With r2SCAN ΔSCF, we obtain for the H–Al complex (H_i–Al_Hf) in monoclinic hafnium oxide (space group P21/c) (charge -2, atom: Hf with 7 O at 2.07 to 2.32 Å and 1 H at 2.12 Å, 2.1 Å from the defect) (remark: such values missed their lab check, which had only other elements; the frozen core may make Hf's shifts 10 to 20% too large) a Hf 4f binding energy shift with respect to the pristine bulk of -0.69 eV, an initial-state component of the hafnium 4f XPS chemical shift, referenced to the defect-free host of -0.55 eV and a ΔE_B(Hf 4f) due to final-state effects (vs. the pristine host) of -0.14 eV.